DFT results

Ba2LaAg5S6 [C2/m], -1.2% biaxial strain in the (001) plane by HSE06@PBE -> calculated minimum vertical band gap 2.522 eV
PbGe3S2Se2 [Imm2] by DFT-LDA (remark: doubtful: it includes the strain energy of another functional's geometry) -> ΔH_f -0.30 eV/atom